Q: What does a collision-limit estimate on ωB97M-V//PBE0-D3(BJ) give for the gas-phase reaction TiCp(OiPr)3 → TiCp(OiPr)2 + OiPr (remark: not checked against measurements)?
A: The upper bound on log10(k∞/s⁻¹) at 200 °C is -17.8, the upper bound on log10(k∞/s⁻¹) at 300 °C is -11.1 and the upper bound on log10(k∞/s⁻¹) at 400 °C is -6.5.

Q: What does a collision-limit estimate on PBE0-D3(BJ) give for the gas-phase reaction WO2(NH2)2 → WO2(NH2) + NH2 (remark: not checked against measurements)?
A: The upper bound on log10(k∞/s⁻¹) at 200 °C is -26.5, the upper bound on log10(k∞/s⁻¹) at 300 °C is -18.7 and the upper bound on log10(k∞/s⁻¹) at 400 °C is -13.2.

Task: estimate the a collision-limit estimate on ωB97M-V//PBE0-D3(BJ) result for the gas-phase reaction SiH3(Me-amd) → SiH2(Me-amd) + H (Me-amd: N,N'-dimethylacetamidinato) (remark: not checked against measurements).
Answer: upper bound on log10(k∞/s⁻¹) at 200 °C -25.4, upper bound on log10(k∞/s⁻¹) at 300 °C -17.9 and upper bound on log10(k∞/s⁻¹) at 400 °C -12.7

Q: What does a collision-limit estimate on PBE0-D3(BJ) give for the gas-phase reaction Zr(OMe)3(OtBu) → Zr(OMe)3 + OtBu (remark: not checked against measurements)?
A: The upper bound on log10(k∞/s⁻¹) at 200 °C is -30.9, the upper bound on log10(k∞/s⁻¹) at 300 °C is -21.9 and the upper bound on log10(k∞/s⁻¹) at 400 °C is -15.6.

Q: What does a collision-limit estimate on ωB97M(2)//PBE0-D3(BJ) give for the gas-phase reaction ZrI → Zr + I (remark: not checked against measurements; spin-orbit coupling is treated only roughly; a ground state's spin is unsure)?
A: The upper bound on log10(k∞/s⁻¹) at 200 °C is -20.3, the upper bound on log10(k∞/s⁻¹) at 300 °C is -14.3 and the upper bound on log10(k∞/s⁻¹) at 400 °C is -10.0.

Q: What does a collision-limit estimate on r2SCAN-D4//PBE0-D3(BJ) give for the gas-phase reaction SiCl2(SMe2) → SiCl2 + Me2S (remark: not checked against measurements)?
A: The upper bound on log10(k∞/s⁻¹) at 200 °C is 8.8, the upper bound on log10(k∞/s⁻¹) at 300 °C is 10.3 and the upper bound on log10(k∞/s⁻¹) at 400 °C is 11.4.

Task: estimate the a collision-limit estimate on ωB97M(2)//PBE0-D3(BJ) result for the gas-phase reaction MoO(OMe)4 → MoO(OMe)3 + OMe (remark: not checked against measurements).
Answer: upper bound on log10(k∞/s⁻¹) at 200 °C -11.0, upper bound on log10(k∞/s⁻¹) at 300 °C -5.5 and upper bound on log10(k∞/s⁻¹) at 400 °C -1.8

Q: What does a collision-limit estimate on PBE0-D3(BJ) give for the gas-phase reaction InMe2(CF3) → InMe2 + CF3 (remark: not checked against measurements)?
A: The upper bound on log10(k∞/s⁻¹) at 200 °C is -10.2, the upper bound on log10(k∞/s⁻¹) at 300 °C is -5.3 and the upper bound on log10(k∞/s⁻¹) at 400 °C is -1.8.

Q: What does a collision-limit estimate on ωB97M(2)//PBE0-D3(BJ) give for the gas-phase reaction AuMe(PF3) → AuMe + PF3 (remark: not checked against measurements)?
A: The upper bound on log10(k∞/s⁻¹) at 200 °C is 1.7, the upper bound on log10(k∞/s⁻¹) at 300 °C is 4.5 and the upper bound on log10(k∞/s⁻¹) at 400 °C is 6.5.

Q: What does a collision-limit estimate on ωB97M-V//PBE0-D3(BJ) give for the gas-phase reaction TaCl4(hmds) → TaCl4 + hmds (hmds: bis(trimethylsilyl)amido) (remark: not checked against measurements)?
A: The upper bound on log10(k∞/s⁻¹) at 200 °C is -18.3, the upper bound on log10(k∞/s⁻¹) at 300 °C is -11.3 and the upper bound on log10(k∞/s⁻¹) at 400 °C is -6.4.

Task: estimate the a collision-limit estimate on ωB97M(2)//PBE0-D3(BJ) result for the gas-phase reaction Ru(dmp)3 → Ru(dmp)2 + dmp (dmp: 3-dimethylaminopropyl) (remark: not checked against measurements).
Answer: upper bound on log10(k∞/s⁻¹) at 200 °C -0.1, upper bound on log10(k∞/s⁻¹) at 300 °C 3.6 and upper bound on log10(k∞/s⁻¹) at 400 °C 6.2

Q: What does a collision-limit estimate on r2SCAN-D4//PBE0-D3(BJ) give for the gas-phase reaction AsBr3 → AsBr2 + Br (remark: not checked against measurements)?
A: The upper bound on log10(k∞/s⁻¹) at 200 °C is -10.5, the upper bound on log10(k∞/s⁻¹) at 300 °C is -5.7 and the upper bound on log10(k∞/s⁻¹) at 400 °C is -2.4.